Crystal & Symmetry & System & Method & Calculated bandgap energy [eV] \\
\hline
orthorhombic AlIn5P5Sb & #25 & uniaxially strained by +1% along [100] & PBEsol & 0.2 \\